Calculated properties

Within hybrid DFT (HSE06), a (101)-oriented Br4Cl2MnTl2 surface (I4/mmm) (5.7 Å thick layer) is found to have a mean distance to the nearest neighbour of 2.572 Å, a distance between the film's outermost nuclei of 2.895 Å and a shortest distance between two atoms of 2.267 Å.